{"compound": "aqueous cleavage of the Sn-O bond of Sn(OH)3-OSn(OH)2CH3 (a cluster model of a tin-oxo resist) by acid hydrolysis with H3O⁺", "system": "3 extra explicit H2O, [etchant] = 1 M, hydrolysis pathway", "method": "ωB97M-V/SMD//B3LYP-D4", "remark": "this method missed its lab check; includes the metal's uptake of water; the metal may hold too few waters; forms with a further bridge, which can be much lower, were left out", "G(reactant complex) − G(separated reactants) at 25 °C [kJ mol⁻¹]": -58.6, "Gibbs free energy of activation for Sn–O bond cleavage at 25 °C relative to the separated reactants [kJ mol⁻¹]": 1.4, "ΔG(separated reactants → product complex) at 25 °C [kJ mol⁻¹]": -39.5}
{"compound": "aqueous cleavage of the Si-Cl bond of Si(OSiH3)2(OH)-Cl (a cluster model of SiO2 with leftover Cl) by HF", "system": "extra explicit waters: 3, etchant: 1 M, mechanism: associative", "method": "ωB97M-V/C-PCM//B3LYP-D4", "remark": "this method missed its lab check", "G(reactant complex) − G(separated reactants) at 25 °C [kJ mol⁻¹]": 27.1, "Gibbs free energy of the first transition state (Si-F bond formation and 2 H transfers) relative to the separated reactants at 25 °C [kJ mol⁻¹]": 51.7, "free energy of the adduct intermediate relative to the isolated reactants at 25 °C [kJ mol⁻¹]": 35.2, "ΔG(separated reactants → product complex) at 25 °C [kJ mol⁻¹]": -18.1}
{"compound": "Si–O scission (cluster: Si(CH₃)₂(OH)-OH, model for: low-k OSG, etchant: aq. HF₂⁻)", "system": "extra explicit waters: 3, etchant: 1 M, mechanism: associative", "method": "ωB97M-V/C-PCM//B3LYP-D4", "remark": "this method missed its lab check", "G(reactant complex) − G(separated reactants) at 25 °C [kJ mol⁻¹]": 15.4, "free energy of TS1 (Si–F formation with H transfer) relative to the isolated reactants at 25 °C [kJ mol⁻¹]": 71.6, "free energy of the adduct intermediate relative to the isolated reactants at 25 °C [kJ mol⁻¹]": 47.3, "G(TS2) − G(separated reactants) for the Si–O bond-breaking step at 25 °C [kJ mol⁻¹]": 49.3, "ΔG(separated reactants → product complex) at 25 °C [kJ mol⁻¹]": 10.7}
{"compound": "aqueous cleavage of the Si-N bond of Si(OSi(OH)3)(OH)2-NHSiH3 (a cluster model of nitride with silica on it) by acid hydrolysis with H3O⁺", "system": "extra explicit waters: 3, etchant: 1 M, mechanism: associative", "method": "r2SCAN-D4/SMD//B3LYP-D4", "remark": "this method missed its lab check", "G(reactant complex) − G(separated reactants) at 25 °C [kJ mol⁻¹]": 17.1, "Gibbs free energy of the first transition state (Si-O bond formation) relative to the separated reactants at 25 °C [kJ mol⁻¹]": 34.1, "relative Gibbs energy of intermediate 1 (adduct, 25 °C, separated reactants = 0) [kJ mol⁻¹]": 16.7, "ΔG(separated reactants → adduct Int2) at 25 °C [kJ mol⁻¹]": 25.6, "Gibbs free energy of TS3 (Si-N bond cleavage) relative to the separated reactants at 25 °C [kJ mol⁻¹]": 33.5, "ΔG(separated reactants → product complex) at 25 °C [kJ mol⁻¹]": -41.1}
{"compound": "HF-assisted hydrolysis of the Ge–Ge bond in the germanium cluster model Ge(GeH₃)(OH)₂-GeH₃ in aqueous solution", "system": "3 additional explicit water molecules, 1 M etchant, direct pathway without adduct formation", "method": "PBE0-D3(BJ)/SMD//B3LYP-D4", "remark": "this method missed its lab check", "G(reactant complex) − G(separated reactants) at 25 °C [kJ mol⁻¹]": 13.0, "Gibbs energy of the first transition state relative to the separated reactants (Ge-O forms, Ge-Ge breaks and 3 H transfers, 25 °C) [kJ/mol]": 138.7, "ΔG(INT) relative to isolated reactants (bond cleaved, new group on central atom, T = 25 °C) [kJ mol⁻¹]": 131.8, "free energy at 25 °C of the second activated complex (2 hydrogen transfers) relative to the sum of the individual reactant free energies [kJ mol⁻¹]": 139.3, "ΔG(separated reactants → product complex) at 25 °C [kJ mol⁻¹]": 17.6}
{"compound": "Si-Ge bond oxidation in an aqueous medium with H₂O₂ as the oxidizing agent (SiGe represented by a Si(GeH₃)F₂-GeH₃ cluster)", "system": "3 extra explicit H2O, [etchant] = 1 M, multistep oxidation pathway", "method": "r2SCAN-D4/SMD//B3LYP-D4", "remark": "this method missed its lab check", "G(reactant complex) − G(separated reactants) at 25 °C [kJ mol⁻¹]": 27.1, "free energy of TS1 (Si–O formation with H transfer) relative to the isolated reactants at 25 °C [kJ mol⁻¹]": 27.6, "free energy of the adduct intermediate relative to the isolated reactants at 25 °C [kJ mol⁻¹]": 25.6, "Gibbs energy of the second transition state relative to the separated reactants (Ge-O forms, Si-Ge breaks, O-O breaks and 2 H transfers, 25 °C) [kJ/mol]": 23.2, "ΔG(separated reactants → product complex) at 25 °C [kJ mol⁻¹]": -443.6}
{"compound": "aqueous cleavage of the Si-O bond of SiH-O at a corner of the cage Si4O6, whose other corners bear H (a cluster model of hydrogen silsesquioxane) by HF with H3O⁺", "system": "3 additional explicit water molecules, 1 M preassociated etchant, associative pathway", "method": "LC-ωPBE-D3(BJ)/SMD//B3LYP-D4", "remark": "this method missed its lab check", "G(reactant complex) − G(separated reactants) at 25 °C [kJ mol⁻¹]": 35.4, "free energy of TS1 (Si–F formation with H transfer) relative to the isolated reactants at 25 °C [kJ mol⁻¹]": 46.2, "free energy of the adduct intermediate relative to the isolated reactants at 25 °C [kJ mol⁻¹]": 43.0, "ΔG(separated reactants → product complex) at 25 °C [kJ mol⁻¹]": -47.8}
{"compound": "aqueous cleavage of the Si-N bond of Si(SiH3)(NH2)2-NHSiH3 (a cluster model of silicon-rich nitride) by HF with H3O⁺", "system": "3 additional explicit water molecules, 1 M preassociated etchant, associative pathway", "method": "PBE0-D3(BJ)/SMD//B3LYP-D4", "remark": "this method missed its lab check", "G(reactant complex) − G(separated reactants) at 25 °C [kJ mol⁻¹]": -28.9, "relative Gibbs energy of intermediate 1 (adduct, 25 °C, separated reactants = 0) [kJ mol⁻¹]": -91.8, "G_rel(TS2) at 25 °C (Si–O bond making, isolated reactants = 0) [kJ mol⁻¹]": -56.2, "ΔG(separated reactants → adduct Int2) at 25 °C [kJ mol⁻¹]": -70.7, "G_rel of the 3rd intermediate (adduct, T = 25 °C, zero at isolated reactants) [kJ mol⁻¹]": -61.5, "ΔG(TS4) vs. separated reactants (2 H transfers, 25 °C) [kJ mol⁻¹]": -62.2}
{"compound": "Si-O scission by HF with HOAc (aqueous, SiO₂ modeled as the cluster Si(OH)₂F-OSiH₃)", "system": "3 additional explicit water molecules, 1 M preassociated etchant, associative pathway", "method": "LC-ωPBE-D3(BJ)/SMD//B3LYP-D4", "remark": "this method missed its lab check", "G(reactant complex) − G(separated reactants) at 25 °C [kJ mol⁻¹]": 20.2, "Gibbs free energy of the first transition state (Si-F bond formation) relative to the separated reactants at 25 °C [kJ mol⁻¹]": 45.6, "relative Gibbs energy of intermediate 1 (adduct, 25 °C, separated reactants = 0) [kJ mol⁻¹]": 16.1, "relative Gibbs energy of TS2 (hydrogen transfer, 25 °C, separated reactants as zero) [kJ mol⁻¹]": 29.0, "ΔG(separated reactants → adduct Int2) at 25 °C [kJ mol⁻¹]": 30.6, "Gibbs free energy of TS3 (Si-O bond cleavage) relative to the separated reactants at 25 °C [kJ mol⁻¹]": 36.4}
{"compound": "wet-etch step in which H₃PO₄ in water breaks the Ti-O bond of the TiO₂ cluster model TiF₃-OTi(OH)₃", "system": "3 extra explicit H2O, [etchant] = 1 M, incoming ligand coordinates to the metal first", "method": "ωB97M-V/C-PCM//B3LYP-D4", "remark": "this method missed its lab check; includes the metal's uptake of water; the metal may hold too few waters; forms with a further bridge, which can be much lower, were left out", "G(reactant complex) − G(separated reactants) at 25 °C [kJ mol⁻¹]": -11.8, "free energy of TS1 (Ti–O formation with H transfer) relative to the isolated reactants at 25 °C [kJ mol⁻¹]": 2.5, "ΔG(INT1) at 25 °C relative to separated reactants (scissile bond intact, incoming non-water ligand coordinated to the metal) [kJ mol⁻¹]": -36.5, "relative Gibbs energy of TS2 (hydrogen transfer, 25 °C, separated reactants as zero) [kJ mol⁻¹]": -25.2, "ΔG(separated reactants → Int2) at 25 °C, with the bond still intact and a new ligand other than water on the metal [kJ mol⁻¹]": -28.8, "Gibbs free energy of TS3 (Ti-O bond cleavage) relative to the separated reactants at 25 °C [kJ mol⁻¹]": 7.7}
{"compound": "aqueous cleavage of the Si-O bond of Si(CH3)3-OSi(OH)3 (a cluster model of a silylated oxide or low-k film) by water (helped by ethylenediamine)", "system": "extra explicit waters: 3, etchant: 1 M, mechanism: associative", "method": "ωB97M-V/SMD//B3LYP-D4", "remark": "this method missed its lab check", "G(reactant complex) − G(separated reactants) at 25 °C [kJ mol⁻¹]": 3.5, "Gibbs free energy of the first transition state (Si-O bond formation) relative to the separated reactants at 25 °C [kJ mol⁻¹]": 89.0, "free energy of the adduct intermediate relative to the isolated reactants at 25 °C [kJ mol⁻¹]": 73.8, "G(TS2) − G(separated reactants) for the Si–O bond-breaking step at 25 °C [kJ mol⁻¹]": 74.6, "ΔG(separated reactants → product complex) at 25 °C [kJ mol⁻¹]": 18.1}
{"compound": "aqueous oxidation of the Ge-Si bond of GeH-Si at a corner of a ten-atom cage cut from silicon and capped with H, as on a (111) face, with Si elsewhere (a cluster model of SiGe) by peracetic acid", "system": "3 extra explicit H2O, [etchant] = 1 M, multistep oxidation pathway", "method": "PBE0-D3(BJ)/SMD//B3LYP-D4", "remark": "this method missed its lab check", "G(reactant complex) − G(separated reactants) at 25 °C [kJ mol⁻¹]": 21.0, "Gibbs free energy of the first transition state (Si-O bond formation and 2 H transfers) relative to the separated reactants at 25 °C [kJ mol⁻¹]": 90.3, "Gibbs energy of the uncleaved intermediate referenced to infinitely separated reactants at 25 °C [kJ mol⁻¹]": 87.0, "Gibbs energy of the second transition state relative to the separated reactants (Ge-O forms, Ge-Si breaks, O-O breaks and 2 H transfers, 25 °C) [kJ/mol]": 99.9, "ΔG(separated reactants → product complex) at 25 °C [kJ mol⁻¹]": -360.7}